First-principles data

crystal, space group, method, remark, result
MgV2O5, Cmcm, "PBEsol+DMFT at 600 K, paramagnetic", -, maximum DMFT instantaneous local moment √⟨m_z²⟩ 1.59 Bohr magnetons; largest long-lived local moment of the paramagnet along a single axis from dynamical mean-field theory 1.02 Bohr magnetons; paramagnetic bandgap Eg calculated with DMFT 0.97 eV
perovskite MnO3Sm, -, "PBEsol+DMFT at 600 K, paramagnetic", 4f moments left out; 4f levels left out, maximum DMFT instantaneous local moment √⟨m_z²⟩ 3.96 Bohr magnetons; largest long-lived local moment of the paramagnet along a single axis from dynamical mean-field theory 3.87 Bohr magnetons; DMFT-calculated electronic gap of the paramagnet 1.2 eV
YMoO3, Pnma, "PBEsol+DMFT at 600 K, paramagnetic", -, maximum DMFT instantaneous local moment √⟨m_z²⟩ 2.86 Bohr magnetons; largest long-lived local moment of the paramagnet along a single axis from dynamical mean-field theory 2.67 Bohr magnetons; paramagnetic bandgap Eg calculated with DMFT 1.5 eV
Ba3FeO7Sb, "I4mm, No. 107", "PBEsol+DMFT at 600 K, paramagnetic", -, maximum DMFT instantaneous local moment √⟨m_z²⟩ 4.70 Bohr magnetons; largest long-lived local moment of the paramagnet along a single axis from dynamical mean-field theory 4.67 Bohr magnetons; paramagnetic bandgap Eg calculated with DMFT 0.0 eV